First-principles data

CdGe2As2 (space group R-3m, No. 166) by DFT-LDA => min. optical phonon freq. at Γ (imag. as negative) 70.12 cm⁻¹
CdZn6S7 (space group R3m), +1.8% shear strain between [11-20] and [0001] by DFT (PBEsol) (remark: without LO-TO splitting) => highest phonon wavenumber at q = 0 (without LO–TO splitting) 345 cm⁻¹
Mn2FeNi (space group Pmm2) by DFT (PBEsol) => DOS near E_F (about ±0.2 eV) 1.157 states/eV per atom, average Fermi velocity 2.195 10⁵ m/s, G_Hill 152.3 GPa, Hill-averaged Young's modulus 390.6 GPa, Poisson's ratio from the Hill-averaged bulk and shear moduli 0.282, longitudinal sound speed in the polycrystalline material 7.397 km/s
Zr2NbC2 (space group C2/c), on the lattice of Ta2NbC2 by r2SCAN meta-GGA => resistivity ρ at 300 K 34.4 uOhm cm
Nb2Cr3Mo (space group R-3m, No. 166), biaxially strained by -0.5% in the (0001) plane by PBEsol+DMFT => largest paramagnetic-state d-shell local moment at long times 0.316 Bohr magnetons, largest instantaneous d-shell moment m_inst 2.021 Bohr magnetons, m*/m_band 1.261
gallium(II) oxide (space group Immm, No. 71) by GFN1-xTB (tight binding) (remark: doubtful: it relaxed to a cell whose proportions differ from the given one's by over 8%) => atomic volume 14.6 Å3/atom
La2PtGe3 (space group Imm2) by TM (remark: doubtful: it includes the strain energy of another functional's geometry) => heat of formation -0.98 eV atom⁻¹
As3AlN3Sb (space group Cm, No. 8) by r2SCAN meta-GGA => min. optical phonon freq. at Γ (imag. as negative) -196.9 cm⁻¹